Calculated properties

Ba2HfZrO6 [Fm-3m], -2% biaxial strain in the (001) plane by DFT-PBEsol → calculated energy gap 3.2 eV
LiFeS2O8 [C2/m], +1.5% biaxial strain in the (100) plane, other dimensions held by PBE+U → calculated energy gap 1.6 eV